## NiVSi in #216
MACE-MPA-0 (machine-learned potential) results
longitudinal speed of sound in a polycrystal: 6.693 km/s
transverse speed of sound in a polycrystal: 3.314 km/s
elastic Debye temperature: 462.6 K

## NiPtMn₂ in #123
DFT (PBEsol) results
remark: not the ground state
longitudinal speed of sound in a polycrystal: 4.661 km/s
transverse speed of sound in a polycrystal: 2.507 km/s
elastic Debye temperature: 353.8 K

## gamma-CuI in F-43m
PBEsol+D3(BJ) results
remark: doubtful
longitudinal speed of sound in a polycrystal: 3.887 km/s
transverse speed of sound in a polycrystal: 1.606 km/s
elastic Debye temperature: 184.7 K
measured: longitudinal speed of sound = 2.797 km/s (zincblende, single crystal, 300 K, Hill average of single-crystal constants, ultrasonic pulse), Debye temperature = 181 K (zincblende)

## CoCdO₂ in #115
DFT-LDA results
remark: not the ground state
longitudinal speed of sound in a polycrystal: 4.729 km/s
transverse speed of sound in a polycrystal: 1.338 km/s
elastic Debye temperature: 193.9 K

## L12 PbPt₃ in #221
PET-OMat-S (machine-learned potential) results
longitudinal speed of sound in a polycrystal: 3.482 km/s
transverse speed of sound in a polycrystal: 1.467 km/s
elastic Debye temperature: 190.0 K

## SnCd₂SiO₆ in #225
MACE-MPA-0 (machine-learned potential) results
longitudinal speed of sound in a polycrystal: 5.646 km/s
transverse speed of sound in a polycrystal: 1.952 km/s
elastic Debye temperature: 296.4 K

## AlGa₂In₂P₅ in #21
PET-OMat-S+D3(BJ) (machine-learned potential) results
longitudinal speed of sound in a polycrystal: 5.567 km/s
transverse speed of sound in a polycrystal: 3.086 km/s
elastic Debye temperature: 364.0 K

## beta-Cu₂Se
PET-OMat-S (machine-learned potential) results
longitudinal speed of sound in a polycrystal: 3.618 km/s
transverse speed of sound in a polycrystal: 0.942 km/s
elastic Debye temperature: 125.8 K
measured: Debye temperature = 235 K (α)